First-principles data

Within DD-RSH-CAM, a H_i center in α-BaZn2As2 in #62 is found to have a (1+/1-) CTL above the VBM of 0.40 eV and a (1+/1-) CTL below the CBM of 0.35 eV.
a Nd2Ni2In(1 1 0) slab in #127 (a half-occupied layer of In termination above Nd) was studied in DFT-r2SCAN, where its surface energy equals 1.26 J m-2.